Compound  Symmetry  System  Theory  Remark  Defect formation energy [eV]
BaIr2O6  P-31m, trigonal  neutral interstitial O, pure-element reservoirs, 27-atom supercell  r2SCAN  -  0.92
Hf3Zr2S8Te2  P-3m1, trigonal  neutral S monovacancy (site 1 of 4), pure-element reservoirs, 45-atom supercell  optB88-vdW  doubtful: it includes the strain energy of another functional's geometry  3.98